Simulation summary

We ran r²SCAN on chalcopyrite MgSiN2 (I-42d) (-2.4% biaxial strain in the (001) plane) and found that its (001) out-of-plane strain is 3.500 %.

When Fe7PtPd6 (P4/mmm) (+1.5% biaxial strain in the (001) plane) is calculated with GGA-PBEsol, the (001) out-of-plane strain is -1.556 %.

We ran GGA-PBEsol on CoAgAl2 (P4/mmm) (-2.4% biaxial strain in the (001) plane) and found that its (001) out-of-plane strain is 4.018 %.

When BaMg2Pb2 (P4/nmm) (+0.75% biaxial strain in the (001) plane) is calculated with GGA-PBEsol, the (001) out-of-plane strain is -0.633 %.